DFT results

With r2SCAN, we obtain for the (100) face of B$_{2}$NP (space group #31) (4.3 Å film) a surface energy per unit area of 0.8 J/m².
Calculations on the (010) face of Pb$_{3}$CdSeTe$_{3}$ (space group #8) (11.0 Å film) with BEEF-vdW (remark: doubtful: it includes the strain energy of another functional's geometry) yield a surface energy per unit area of 0.4 J/m².
With HSE06, we obtain for the (100) face of TiPd$_{7}$ (space group #139) (3.9 Å film) (remark: doubtful: it includes the strain energy of another functional's geometry) a surface energy per unit area of 1.5 J/m².
Calculations on the (110) face of In$_{3}$Te (space group #123) (8.3 Å film) with r2SCAN+SOC yield a surface energy per unit area of 0.3 J/m².
Calculations on the (11-20) surface of YIr2O6 (space group P-31m) (7.8 Å film) with MACE-MPA-0 (machine-learned potential) (remark: not the ground state) yield a surface energy per unit area of 1.2 J/m².
Calculations on the (101) face of VWSn (space group #139) (9.4 Å film) with HSE06 (remark: doubtful: it includes the strain energy of another functional's geometry) yield a surface energy per unit area of 2.1 J/m².
With r2SCAN, we obtain for the (100) surface of TaNiP (space group Pnma) (12.1 Å film) a surface energy per unit area of 2.6 J/m².
Calculations on the (110) face of RuRh$_{2}$Co (space group #123) (7.5 Å film) with LDA (remark: doubtful: it includes the strain energy of another functional's geometry) yield a surface energy per unit area of 3.1 J/m².